Simulation summary

We ran r²SCAN on Ta₄CN (C2/m) and found that its degree of current spin polarization (negative when minority-spin dominated) is 0.00 %, its smallest principal plasma frequency is 5.21 eV, its maximum plasma frequency over all directions is 5.95 eV, its resistivity–MFP product is 11.4 10⁻¹⁶ Ω m², its best-axis ρλ product is 10.2 10⁻¹⁶ Ω m² and its resistivity × electron MFP, worst axis is 12.2 10⁻¹⁶ Ω m². We ran HSE06 on MnAsO4 (P21/c) and found that its thermal-conductivity-weighted median phonon mean free path at room temperature from HSE06 BTE calculations is 10.4 nm and its 4ph share of the total scattering rate of heat-carrying phonons at room temperature (HSE06 phonon BTE) is 17.7 %. We ran r²SCAN with independent particles and HSE06's gap, where absorption reaches 1 per μm on Tl2CdGeTe4 (I-42m) (gap: HSE06, wavelength: 589, thickness: 500) (remark: 0.44 eV above the gap) and found that its threshold energy hν for an absorption coefficient of 1 per micron is 1.41 eV. When the (310) facet of HfW₇ (Im3̄m) is calculated with r²SCAN, the specific surface energy is 3.68 J m-2. When Cs3BS3 (P21/c) is calculated with r²SCAN, the density ρ is 3.52 g/cm³, the formation energy with respect to competing phases is -128 meV per atom and the E_coh is 3.69 eV per atom. When MgZnS2 (P-4m2) is calculated with r²SCAN+rVV10, the density ρ is 3.06 g/cm³, the formation energy with respect to competing phases is 44 meV per atom and the E_coh is 3.70 eV per atom. When CrCoSi₂ (P2₁) is calculated with r²SCAN, the E_f is -0.27 eV per atom. We ran HSE06+D3 on YTeBr (Pmmn) (temperature: 300) and found that its HSE06 κ_ph(300 K) along the crystallographic c axis from the Peierls–Boltzmann equation is 1.15 W m⁻¹ K⁻¹. When Ti₂V(PO₄)₃ (Cmcm) is calculated with r²SCAN+U, the bulk modulus is 110 GPa. We ran r²SCAN+rVV10 on Ba₂RhAu (Amm2) and found that its average volume per atom is 30.0 A^3/atom. We ran r²SCAN on ordered Ga₀.₅Al₀.₅As₀.₅P₀.₅ (R3m) and found that its formation energy with respect to competing phases is 16 meV per atom and its E_coh is 3.76 eV per atom. When the (110) facet of LaRuSi₃ (I4mm) is calculated with r²SCAN, the specific surface energy is 1.36 J m-2.